Crystal & Symmetry & Case & Theory & Result \\
\hline
GeMo31O47N & P1 & - & r²SCAN+U & magnetic moment per atom 0.0 Bohr magnetons per atom \\
HgF2 & P42/mnm & - & r²SCAN+rVV10 & magnetic moment per atom 0.0 Bohr magnetons per atom \\
In2W15V2 & P4/mmm & - & r²SCAN & atomic volume 17 Å³ per atom \\
Al2PtNi(2 1 1) & Fm-3m & spin-unpolarized & r²SCAN+rVV10 & specific surface energy 2.0 J m-2 \\
bixbyite-type Zr2ON2 & Ibca & - & r²SCAN & calculated band gap 2.0 eV \\
RuCoFe2(1 1 0) & Fm-3m & slab: large & the study of adsorption in BEEF-vdW (on RPBE's structures) & standard deviation of the nitrogen adsorption energy over the BEEF-vdW ensemble 0.34 eV; standard deviation of the oxygen adsorption energy over the BEEF-vdW ensemble 0.25 eV; BEEF-vdW ensemble standard deviation of E_ads(N) − E_ads(O) 0.23 eV \\
SnCa3Se4 & P2/c & As atom occupying a Se lattice site & the study of a defect (r²SCAN, against HSE06's band edges, with one trapped carrier's self-interaction removed) & defect formation energy at mid-gap under the most favorable growth conditions 0.65 eV \\
RbH2N3O9 & P1 & - & r²SCAN+rVV10 & E_f -0.7 eV atom⁻¹ \\